formula & space group & case & functional & result \\
\hline
Cd₂Hg₂ZnSe₅ (cadmium mercury zinc selenide) & I4̄m2 & +2% uniaxial deformation along [001] & B1WC & theoretical VBM–CBM gap 0.6 eV \\
InAl₄PSb₄ & I4̄ & external pressure of 1.5 GPa & HSE06 hybrid DFT & volumetric strain -2.377 % \\